{"formula": "SiF3-OSiH3 + H2O Si-O bond-cleavage step in water with CH3COOH help, on a cluster model of SiO2", "case": "3 further explicit waters, etchant at 1 mol/L, associative path", "xc": "r2SCAN-D4/SMD//B3LYP-D4", "remark": "this method missed its lab check", "Gibbs energy of the fourth transition state relative to the separated reactants (Si-O breaks, 25 °C) [kJ/mol]": 25.2, "Gibbs energy of the product complex relative to the separated reactants (25 °C) [kJ/mol]": 15.7}
{"formula": "aqueous-phase Si–O bond scission by HF + H3O⁺ in the SiO2 model cluster SiF3-OSi(OH)2F", "case": "3 further explicit waters, etchant at 1 mol/L, its parts already together, associative path", "xc": "r2SCAN-D4/SMD//B3LYP-D4", "remark": "this method missed its lab check", "Gibbs energy of the fourth transition state relative to the separated reactants (Si-O breaks, 25 °C) [kJ/mol]": 33.7, "Gibbs energy of the product complex relative to the separated reactants (25 °C) [kJ/mol]": 26.9}
{"formula": "reaction of H3O⁺(aq) with the SiO2 model cluster Si(OH)F2-OSiH3 that hydrolyzes the Si–O bond", "case": "6 further explicit waters, etchant at 1 mol/L, associative path", "xc": "ωB97M-V/SMD//B3LYP-D4", "remark": "this method missed its lab check; in ωB97M-V/SMD it lies below a neighboring minimum, so is no barrier from that side; probably too high, as the hydronium must stay beside the bond", "Gibbs energy of the fourth transition state relative to the separated reactants (Si-O breaks, 25 °C) [kJ/mol]": 54.8}
{"formula": "the aqueous cleavage of the Si-N bond of Si(NHSiH3)(NH2)2-NHSiH3 (a cluster model of silicon nitride) by HF2⁻ with NH4⁺", "case": "3 further explicit waters, etchant at 1 mol/L, its parts already together, associative path", "xc": "PBE0-D3(BJ)/SMD//B3LYP-D4", "remark": "this method missed its lab check; in ωB97M-V/SMD it lies below a neighboring minimum, so is no barrier from that side", "Gibbs energy of the fourth transition state relative to the separated reactants (H transfer, 25 °C) [kJ/mol]": -19.5}
{"formula": "aqueous cleavage of the Si-H bond of SiH(NH2)2-H (a cluster model of hydrogen-rich nitride or polysilazane) by water", "case": "3 further explicit waters, in pure water, associative path", "xc": "ωB97M-V/C-PCM//B3LYP-D4", "remark": "this method missed its lab check", "Gibbs energy of the fourth transition state relative to the separated reactants (Si-O forms and 2 H transfers, 25 °C) [kJ/mol]": 51.4, "Gibbs energy of the fourth intermediate relative to the separated reactants (adduct, 25 °C) [kJ/mol]": -28.0, "Gibbs energy of the fifth transition state relative to the separated reactants (Si-H breaks, 25 °C) [kJ/mol]": 40.4, "Gibbs energy of the fifth intermediate relative to the separated reactants (with the bond broken and a new group on the center, 25 °C) [kJ/mol]": 5.5, "Gibbs energy of the sixth transition state relative to the separated reactants (H transfer, 25 °C) [kJ/mol]": 11.6, "Gibbs energy of the product complex relative to the separated reactants (25 °C) [kJ/mol]": -87.4}
{"formula": "Ge-O bond-breaking reaction in wet etching of Ge silicate by aqueous H3PO4 (cluster model GeF3-OSi(OH)3)", "case": "3 further explicit waters, etchant at 1 mol/L, associative path", "xc": "LC-ωPBE-D3(BJ)/SMD//B3LYP-D4", "remark": "this method missed its lab check; in ωB97M-V/SMD it lies below a neighboring minimum, so is no barrier from that side", "Gibbs energy of the fourth transition state relative to the separated reactants (H transfer, 25 °C) [kJ/mol]": -40.0, "Gibbs energy of the fifth transition state relative to the separated reactants (H transfer, 25 °C) [kJ/mol]": -34.4}
{"formula": "Si(NHSiH3)F2-NHSiH3 + HF reaction in water (Si–N bond breaking, silicon nitride cluster model)", "case": "3 further explicit waters, etchant at 1 mol/L, associative path", "xc": "ωB97M-V/SMD//B3LYP-D4", "remark": "this method missed its lab check", "Gibbs energy of the fourth transition state relative to the separated reactants (Si-N breaks, 25 °C) [kJ/mol]": 3.2}
{"formula": "SiF3-OSi(OH)3 + H2O Si-O bond-cleavage step in water with CH3COOH help, on a cluster model of SiO2", "case": "3 further explicit waters, etchant at 1 mol/L, associative path", "xc": "PBE0-D3(BJ)/SMD//B3LYP-D4", "remark": "this method missed its lab check", "Gibbs energy of the fourth transition state relative to the separated reactants (Si-O breaks, 25 °C) [kJ/mol]": 37.3, "Gibbs energy of the product complex relative to the separated reactants (25 °C) [kJ/mol]": 22.0}